Compound	Symmetry	Case	Functional	Formation energy [eV per atom]	experimental value
HgFeF3	C2/m	-	r²SCAN+U	-1.70	-
ScIrIn	Pnma, No. 62	no spin	r²SCAN	-0.73	-
In$_2$Pa(PF$_6$)F$_6$	R-3, No. 148	-	r²SCAN	-3.04	-
AgTaS$_2$	P6$_3$/mmc, No. 194	-	HSE06	-0.81	-
Na$_2$NiOsO$_6$	P2$_1$/c, No. 14	-	PBE+U	-1.52	-
VMn2FeB	Cmcm	-	r²SCAN	-0.32	-
KFe$_4$Nb$_3$O$_{12}$	P1, No. 1	-	r²SCAN+U	-2.31	-
Ni11Ga9	P4/m	-	r²SCAN	-0.34	-
NiMnSe$_2$	Pmma, No. 51	-	r²SCAN+rVV10	-0.61	-
KMnBr$_3$	Pnma, No. 62	-	r²SCAN	-1.54	-
Y$_2$InS$_4$	Fd-3m, No. 227	-	r²SCAN	-1.84	-
K$_2$AgAsSe$_4$	Fddd, No. 70	-	PBE	-0.58	-
SCl$_2$	P2$_1$2$_1$2$_1$, No. 19	-	r²SCAN+D4	-0.23	-
LuAu	Cmcm, No. 63	-	PBE	-0.87	-
Ar4CsKTe	P-6m2	-	r²SCAN	-0.42	-
InAs	P4/nmm	-	PBE	0.02	InAs (F-43m): formation enthalpy -13.9 kcal/mol (298 K, hot-zone calorimetry)